{"formula": "tetragonal ordered BaZr0.5Ti0.5O3", "sg": "No. 99", "xc": "GGA-PBE", "elastic stiffness constant C33 [GPa]": 186.9, "elastic stiffness constant C44 [GPa]": 86.26, "VRH Poisson's ratio": 0.239, "longitudinal acoustic velocity (polycrystalline average) [km/s]": 6.453, "shear sound speed (polycrystalline) [km/s]": 3.779, "Θ_D (elastic) [K]": 514.7}